First-principles data

Compound, Space group, Method, Volume [Å³ per atom]
MgZn₆S₇, R3m, r²SCAN, 20.0